| Compound | Symmetry | Case | Method | Remark | Result |
|---|---|---|---|---|---|
| La2PdZn(010) | P21/m, #11 | d_slab = 9.2 Å | r²SCAN+SOC | - | N(E) within ~0.2 eV of E_F 0.771 states/eV per atom |
| Zr5AlSn3 | P63/mcm, #193 | neutral Sn self-interstitial, 36-site supercell | r2SCAN meta-GGA | - | maximum change in position of a host atom 3.591 Å |
| Na | Im-3m | (111) surface, 9.6 Å film | WC | - | N(E) within ~0.2 eV of E_F 0.560 states/eV per atom |
| Fe6Co2N(101) | I4/mmm, #139 | d_slab = 4.1 Å | DFT (PBEsol) | - | surface energy γ 2.7 J/m^2 |
| Ti5Sn3 | P63/mcm, #193 | Ta at the Ti position (15-fold site), 1 of 20 replaced | DFT-LDA | - | N(E) within ~0.4 eV of E_F 0.968 states/eV per atom |
| Mn5Ge | - | (100)-oriented film, ~7 Å thick | DFT (PBEsol) | doubtful | electron work function 4.7 eV |
| RaSrNiWO6 | F-43m, #216 | S at the O position, 1 of 24 replaced | DD-RSH-CAM | not the ground state | calculated largest energy gap near the Fermi level 3.874 eV; calculated gap between the highest occupied and lowest unoccupied levels 3.874 eV; total spin magnetic moment of the cell 8 Bohr magnetons; largest atomic spin magnetic moment 1.871 Bohr magnetons |
| Ca2LaAl9 | C2/m, #12 | neutral La self-interstitial, 36-atom supercell, referenced to the pure elements | GAM | doubtful: it includes the strain energy of another functional's geometry | defect formation energy 1.7 eV |